Calculations on a neutral Ir vacancy (V_Ir) in Ru-Ir-Ni-Al compound Ru4IrNiAl4 (P4mm) (supercell of 40 atoms) with r²SCAN yield an average outward breathing displacement of the defect's nearest neighbours of -0.135 angstrom and a largest displacement of a host atom of 0.335 angstrom. With GGA-PBEsol, we obtain for a neutral V<sub>P</sub> center in monoclinic FeNi<sub>3</sub>P<sub>2</sub> (No. 15) (simulation box of 24 atoms) an average outward breathing displacement of the defect's nearest neighbours of 0.019 angstrom and a largest displacement of a host atom of 0.220 angstrom. Calculations on a neutral V<sub>Hg</sub> center (site 1 of 4) in orthorhombic CdHg<sub>4</sub>S<sub>2</sub>Se<sub>3</sub> (No. 44) (simulation box of 30 atoms) with r²SCAN yield an average outward breathing displacement of the defect's nearest neighbours of -0.158 angstrom and a largest displacement of a host atom of 0.254 angstrom. With r²SCAN, we obtain for a neutral In<sub>Al</sub> center (site 3 of 3) in monoclinic In<sub>2</sub>Al<sub>3</sub>As<sub>5</sub> (No. 8) (simulation box of 30 atoms) an average outward breathing displacement of the defect's nearest neighbours of 0.143 angstrom and a largest displacement of a host atom of 0.145 angstrom. With GGA-PBEsol, we obtain for a neutral Fe-on-Cr antisite in CrRuFeGe (R3m) (32-atom cell) an average outward breathing displacement of the defect's nearest neighbours of 0.003 angstrom and a largest displacement of a host atom of 0.016 angstrom. Calculations on a neutral V vacancy (site 1 of 5) in V11Fe (C2/m) (24-atom cell) with r²SCAN yield an average outward breathing displacement of the defect's nearest neighbours of -0.120 angstrom and a largest displacement of a host atom of 0.127 angstrom. Calculations on a neutral V<sub>Pt</sub> center (next to 4 Ga and 8 Pt) in tetragonal TiPt<sub>6</sub>Ga (No. 123) (simulation box of 32 atoms) with r²SCAN yield an average outward breathing displacement of the defect's nearest neighbours of -0.060 angstrom and a largest displacement of a host atom of 0.111 angstrom. With r²SCAN, we obtain for a neutral Hf<sub>Ga</sub> center in hexagonal Hf<sub>6</sub>ZnGa<sub>2</sub> (No. 189) (simulation box of 27 atoms) an average outward breathing displacement of the defect's nearest neighbours of 0.081 angstrom and a largest displacement of a host atom of 0.165 angstrom.